With r²SCAN+rVV10, we obtain for the KNdTe2(10-14)/Ba3As14(010) interface a work of separation of 0.412 J/m², a shortest distance across of 2.89 Å and an interface dipole of -0.471 eV.
With r²SCAN+rVV10, we obtain for the Ag2GeS3(010)/MgF2(110) interface a work of separation of 0.597 J/m², a shortest distance across of 2.00 Å and an interface dipole of -0.241 eV.
With r²SCAN+rVV10, we obtain for the ZrGeO4(001)/AgYTe2(001) interface a work of separation of 0.890 J/m², a shortest distance across of 2.29 Å and an interface dipole of -0.277 eV.
Calculations on the TbNiSb(110)/Si(110) interface with r²SCAN+rVV10 yield a work of separation of 2.24 J/m², a shortest distance across of 2.28 Å and an interface dipole of -1.42 eV.
With r²SCAN+rVV10, we obtain for the ZnSe(100)/SrO(100) interface, coincidence cell 2 a work of separation of 0.755 J/m², a shortest distance across of 1.89 Å and an interface dipole of 1.42 eV.
With r²SCAN+rVV10, we obtain for the GeSe(001)/FeS2(100) interface a work of separation of 0.646 J/m², a shortest distance across of 2.33 Å and an interface dipole of -0.498 eV.
With r²SCAN+rVV10, we obtain for the GaS(0001)/Ba2OTe(001) interface a work of separation of 0.262 J/m², a shortest distance across of 3.50 Å and an interface dipole of 0.134 eV.
Calculations on the YOF(0001)/LiI(111) interface with r²SCAN+rVV10 yield a work of separation of 0.325 J/m², a shortest distance across of 1.94 Å and an interface dipole of -0.610 eV.
Calculations on Pm-3m FeNi3(100) on I4/mcm Ni2B(211) with r²SCAN+rVV10 yield a work of separation of 4.25 J/m², a shortest distance across of 1.95 Å and a contact potential of -0.587 eV.
With r²SCAN+rVV10, we obtain for rock salt-structured ZrC(001) covered by V(110) a work of separation of 3.77 J/m², a work of adhesion (at most twice the metal's surface energy) of 3.77 J/m², a contact angle of 73.2 degrees and a spacing of 1.37 Å.
With r²SCAN+rVV10, we obtain for the Rb2O(111)/TeO3(0001) interface a work of separation of 1.71 J/m², a shortest distance across of 2.66 Å and an interface dipole of -7.08 eV.
Calculations on the ScPd3(100)/Cu(100) interface with r²SCAN+rVV10 yield a work of separation of 3.37 J/m², a shortest distance across of 2.48 Å and a contact potential of 0.186 eV.